Computed values

## diamond cubic silicon [Fd-3m, cubic], antimony–vacancy pair (Va_Si–Sb_Si), charge 0, spin 1/2, about Cs symmetry, nucleus: Si with 4 Si at 2.36 Å, 5.92 Å from the atom with the most spin
PBEsol on HSE06 geometries results
remark: the ground state is unsure; the isotropic part lacks core polarization
isotropic ²⁹Si hyperfine coupling a: -13.3 MHz
axial ²⁹Si hyperfine coupling b (A∥ = a + 2b): -1.91 MHz